First-principles data

ordered Cd$_{0.75}$Hg$_{0.25}$S$_{0.5}$Te$_{0.5}$(11$\bar{2}$0) (P3m1), 6.5 Å film by PET-MAD-S 1.6+D3(BJ) (machine-learned potential) => surface energy 0.36 J/m²
PbClBr(110) (Pnma), 5.9 Å film by rev-vdW-DF2 (remark: doubtful: it includes the strain energy of another functional's geometry) => surface energy 0.29 J/m²
Sn$_{4}$Pd(100) (P4/nbm), 12.9 Å film by DFT-PBEsol => surface energy 0.84 J/m²
Ni$_{3}$GeSi$_{2}$(001) (P2$_{1}$/m), 7.9 Å film by rev-vdW-DF2 (remark: doubtful: it includes the strain energy of another functional's geometry) => surface energy 1.92 J/m²